DFT results

When Mn3Si2Te6 (P-31c) (at p = 6 GPa) is calculated with LDA (remark: not the ground state), the magnetization M is 0.79 μB/atom. We ran r2SCAN on LaRuC2 (Cmcm) (shear strain of +4.5% between the [001] and [100] directions) and found that its avg. NN distance r_NN is 1.872 Å, its d_min(Ru–first shell) is 2.102 Å and its distance from Ru to its farthest first-shell neighbor is 2.214 Å.